At the r2SCAN+rVV10 level, the etch step *RuO3 + *Cl → RuO3Cl(g) (the Ru is an adatom, and takes Cl from the terrace) on Cl-covered Ru(0001) (4.0 Cl atoms per nm² on the terrace) (1.01 nm^2 surface supercell) (remark: not checked against measurements; the product is barely a minimum) shows a reaction energy (to the adsorbed products, before desorption) of 1.18 eV.

According to RPBE//rev-vdW-DF2, the reaction CH2CH* → CH2C* + H* on N-terminated ε-TaN(10-11) (remark: not checked against measurements) has a reaction energy (each species adsorbed separately) of -0.59 eV.

According to RPBE//rev-vdW-DF2, CH3CH(ads) → CH3(ads) + CH(ads) on Pt(111) (remark: not checked against measurements) has a reaction energy (each species adsorbed separately) of -0.34 eV.

At the r2SCAN+rVV10//rev-vdW-DF2 level, TaCl5* + AlH3* -> AlH3Cl* + TaCl4* on Al-terminated Al3Ta (110) (remark: this method puts whole depositions too far uphill; the program warned about an electronic state) shows a reaction energy (each species adsorbed separately) of -0.85 eV.

According to optB88-vdW//rev-vdW-DF2, the elementary step SiCl2F2* + * → SiCl2F* + F* on TaSi2(10-12) with Si termination (remark: not checked against measurements) has a reaction energy (each species adsorbed separately) of -0.36 eV.

According to HSE06-D3(BJ)//r2SCAN+rVV10, the reaction N-H* + N-Si(SiCl3)Cl2* → (N)2Si(SiCl3)Cl* + HCl (later ligand exchange; following N-H* + Si2Cl6 → N-Si(SiCl3)Cl2* + HCl; the grafted Si is bonded to one NH of the surface; SiCl3 = trichlorosilyl) on β-Si3N4 (0001) surface with NH2 and NH densities of 6.0 and 6.0 nm⁻², respectively (periodic surface cell, 1.50 nm²) (remark: not checked against measurements) has a reaction energy (to the separated products, at the best site found) of 0.72 eV.

At the rev-vdW-DF2 level, the reaction Mo((CH3)3CNH)((CH3)3CN)(NH3)* → Mo((CH3)3CNH)((CH3)3CN)(NH2)* + H* on Mo/N-terminated β-Mo2N(001) (remark: this method puts whole depositions too far uphill; the program warned about an electronic state) shows a reaction energy (each species adsorbed separately) of -0.71 eV.

According to r2SCAN on r2SCAN+rVV10 geometries, the reaction Si-O + HCl → Si-Cl + H-O of one molecule with one Si-O bond in organosilicate glass (SiCOH) with CH2 as a quarter of its bridges (modelled as Si32C16O48H32) (mean over 3 typical bonds) (remark: the same calculation in r2SCAN+rVV10 missed its lab check on reaction energies; the glass is a bond-switching model; at some sites the attacked bond doesn't fully break) has a reaction energy (from the free gas and the empty glass, negative if favourable) of 1.36 eV.